First-principles data

Compound & Space group & Functional & Remark & Result \\
\hline
Sc$_3$CrO$_6$ & R$\bar{3}$ & r²SCAN+U shifted to the HSE06 gap & - & ordinary-ray index of refraction at a wavelength of 589 nm 2.04; refractive index for 589 nm light polarised parallel to the c-axis 2.03 \\
MgZrTi$_2$C & P4/mmm & r²SCAN & - & Re(ε) at 633 nm 3.0; imaginary permittivity ε″ at 633 nm 20 \\
CaPbMnSe$_3$ & Cmcm & r²SCAN+rVV10 & - & Pb 6s PDOS per atom integrated over occupied states 2.0; centroid of the occupied Pb 6s PDOS (E$_{VBM}$ = 0) -7.29 eV; Pb 6p PDOS per atom integrated over occupied states 1.5; Mn 3d PDOS per atom integrated over occupied states 5.4; centroid of the occupied Mn 3d PDOS (E$_{VBM}$ = 0) -2.47 eV; Se 4p PDOS per atom integrated over occupied states 5.0 \\
Zr$_2$Se & P6$_3$/mmc & r²SCAN & - & unscreened intraband plasma energy 1.85 eV; minimum principal-axis bare plasma energy ħω_p,min 1.53 eV; first (lowest) plasmon energy 9.19 eV; opaque-surface solar absorptance α$_{sol}$ 52 %; daylight transmittance of a 10 nm film 23 %; hyperbolic window width 0.00 eV \\
Rb$_2$CuAsO$_4$ & P2$_1$/m & r²SCAN & - & computed minimum vertical gap between the valence and conduction bands 2.36 eV \\
Nb$_2$PdAl$_3$ & P6$_3$/mmc & r²SCAN & - & colour parameter L* 79; CIELAB a* (+ red, − green) -1; color parameter b* 2; colour coordinate C* (CIELAB) 3 \\
WPd$_2$ & I4/mmm & r²SCAN & metallic, and in good metals electrons carry most of the heat & ratio of bulk to shear moduli (K/G) 2.37; longitudinal sound velocity 4.93 km/s; transverse sound velocity 2.56 km/s; average elastic wave velocity v$_m$ 2.87 km/s; θ$_D$ 346 K; minimum lattice contribution to the thermal conductivity 0.92 W m⁻¹ K⁻¹ \\
La$_2$Pd$_3$Cu & Pmm2 & r²SCAN & - & mean atoms-in-molecules (AIM) basin volume for La 21.8 Å3; mean atoms-in-molecules (AIM) basin volume for Pd 23.6 Å3; mean atoms-in-molecules (AIM) basin volume for Cu 18.2 Å3 \\